Simulation summary

At the r²SCAN+D4 level, trigonal GaSiO3 (P-31m) ([0001], [11-20] shear strain component = +0.75%) shows a min. optical phonon freq. at Γ (imag. as negative) of 190.5 cm⁻¹, an average electronic part of the relative permittivity of 3.293 and a n∞ (orientational average) of 1.815.
At the DFT (r2SCAN) level, tetragonal Au3Mn2 (I4/mmm) (remark: not the ground state) shows a ΔHf of -0.3 eV atom⁻¹.
According to PET-OMat-S+D3(BJ) (machine-learned potential), triclinic TaV3O10 (P1) has a V/N of 11 Å^3/atom.
At the DFT (r2SCAN) level, Zr3SSe3Te2 (P3m1) (remark: doubtful: it includes the strain energy of another functional's geometry) shows a ΔHf of -1.4 eV atom⁻¹.